First-principles data

According to r2SCAN, an ordered alloy with In substituting for 1 of 16 Si atoms in Si [Fd-3m, #227] (neutral Si15In supercell, space group F-43m, (111)[11-2] shear, all other stress components relaxed) has a volume change (at 1.4% shear strain) of 0.0 %, a volume change (at 3.5% shear strain) of 0.0 %, a volume change (at 7% shear strain) of -0.1 %, a volume change (at 10.5% shear strain) of -0.3 %, a volume change (at 14% shear strain) of -0.6 % and a volume change (at 17.5% shear strain) of -1.0 %.
At the r2SCAN level, HfO2 [P21/c, #14] (baddeleyite cell with a < b < c and β = 100°, tensile strain along [10-1] under uniaxial-stress conditions) shows a volume change (at 1% tensile strain) of 0.5 %, a volume change (at 2.5% tensile strain) of 1.1 %, a volume change (at 5% tensile strain) of 1.9 %, a volume change (at 7.5% tensile strain) of 2.7 %, a volume change (at 8.8% tensile strain) of 3.1 % and a volume change (at 10% tensile strain) of 3.4 %.
According to r2SCAN, TiN [Fm-3m] (in biaxial tension in (110), equal strains in the plane, free along its normal) (remark: run without spin, though a magnetic state lies lower at the highest stress; past the first instability in r2SCAN) has a volume change (at 10% biaxial strain) of 15.6 %, a volume change (at 12% biaxial strain) of 19.2 %, a volume change (at 14% biaxial strain) of 22.7 %, a volume change (at 16% biaxial strain) of 26.3 %, a volume change (at 18% biaxial strain) of 30.0 % and a volume change (at 20% biaxial strain) of 33.6 %.
At the r2SCAN level, ZrO2 [P42/nmc, #137] (tetragonal structure, in tension along [001], other stresses relaxed) shows a volume change (at 1% tensile strain) of 0.8 % and a volume change (at 2.5% tensile strain) of 2.0 %.
According to r2SCAN, CoSi2 [Fm-3m, #225] (CaF2-type, [100] compression, all other stresses relaxed to zero) (remark: past the first instability in r2SCAN) has a volume change (at 14% compressive strain) of -4.4 %, a volume change (at 16% compressive strain) of -5.1 %, a volume change (at 18% compressive strain) of -5.9 %, a volume change (at 20% compressive strain) of -6.7 %, a volume change (at 22% compressive strain) of -7.5 % and a volume change (at 24% compressive strain) of -8.0 %.
According to r2SCAN, an ordered alloy with Y substituting for 1 of 6 Al atoms in AlN [P63mc, #186] (B4 parent lattice, cell formula Al5YN6, cell symmetry P31m, total charge 0, tensile axis [0001], uniaxial stress conditions) has a volume change (at 14.3% tensile strain) of 9.5 %, a volume change (at 15% tensile strain) of 10.1 %, a volume change (at 15.6% tensile strain) of 10.6 % and a volume change (at 16.2% tensile strain) of 11.3 %.
At the r2SCAN level, Ru [P63/mmc] (in tension along [10-10], other stresses relaxed) shows a volume change (at 15% tensile strain) of 8.2 %, a volume change (at 17.5% tensile strain) of 9.2 % and a volume change (at 20% tensile strain) of 10.2 %.
According to r2SCAN, GaAs [F-43m] (in biaxial tension in (110), equal strains in the plane, free along its normal) has a volume change (at 12% biaxial strain) of 21.2 %, a volume change (at 14% biaxial strain) of 25.2 %, a volume change (at 16% biaxial strain) of 29.3 %, a volume change (at 18% biaxial strain) of 33.5 % and a volume change (at 20% biaxial strain) of 37.9 %.
At the r2SCAN level, TaLiO3 [R3c, #161] (LiNbO3 prototype, [10-1-1] tensile loading, all other stresses zero) shows a volume change (at 10% tensile strain) of 6.1 % and a volume change (at 12.5% tensile strain) of 8.4 %.
At the r2SCAN level, Nb [Im-3m, #229] (pure shear stress on the (001) plane in the [100] direction) (remark: the structure may change to another form before the highest stress) shows a volume change (at 4.4% shear strain) of 0.0 %, a volume change (at 5.2% shear strain) of 0.0 %, a volume change (at 6.1% shear strain) of 0.0 %, a volume change (at 7% shear strain) of 0.0 %, a volume change (at 10.5% shear strain) of 0.2 % and a volume change (at 14% shear strain) of 0.4 %.
According to r2SCAN, GaN [P63mc, #186] (wurtzite-type, stretched along [0001] with transverse and shear stresses relaxed to zero) has a volume change (at 1% tensile strain) of 0.6 %, a volume change (at 2.5% tensile strain) of 1.6 %, a volume change (at 5% tensile strain) of 3.3 %, a volume change (at 7.5% tensile strain) of 5.2 %, a volume change (at 10% tensile strain) of 7.3 % and a volume change (at 12.5% tensile strain) of 9.6 %.
According to r2SCAN, In [I4/mmm, #139] (body-centred tetragonal structure, in tension along [001], other stresses relaxed) (remark: in r2SCAN the structure is unstable, or nearly so, even before it's strained) has a volume change (at 1% tensile strain) of 0.1 %, a volume change (at 2.5% tensile strain) of 0.4 %, a volume change (at 5% tensile strain) of 0.9 %, a volume change (at 7.5% tensile strain) of 1.7 %, a volume change (at 10% tensile strain) of 2.6 % and a volume change (at 12.5% tensile strain) of 3.6 %.
According to r2SCAN, CaF2 [Fm-3m, #225] (fluorite structure, uniaxial tension along [111], all other stress components relaxed) has a volume change (at 1% tensile strain) of 0.4 %, a volume change (at 2.5% tensile strain) of 0.9 %, a volume change (at 5% tensile strain) of 1.8 %, a volume change (at 7.5% tensile strain) of 2.8 % and a volume change (at 10% tensile strain) of 3.9 %.
At the r2SCAN level, Mo [Im-3m] (in uniaxial strain normal to (100), lateral lattice held) shows a volume change (at 1.2% tensile strain) of 1.2 %, a volume change (at 3% tensile strain) of 3.0 %, a volume change (at 6% tensile strain) of 6.0 % and a volume change (at 9% tensile strain) of 9.0 %.
At the r2SCAN level, WSi2 [I4/mmm, #139] (C11b phase, pure shear stress on the (001) plane in the [110] direction) shows a volume change (at 21% shear strain) of 3.2 %, a volume change (at 24.5% shear strain) of 4.4 %, a volume change (at 28% shear strain) of 5.7 % and a volume change (at 29.8% shear strain) of 6.3 %.
At the r2SCAN level, Al2O3 [R-3c, #167] (corundum phase, relaxed shear deformation on the (11-20) plane in the [1-100] direction) (remark: past the first instability in r2SCAN) shows a volume change (at 17.5% shear strain) of 2.0 %, a volume change (at 19.2% shear strain) of 2.8 % and a volume change (at 21% shear strain) of 3.6 %.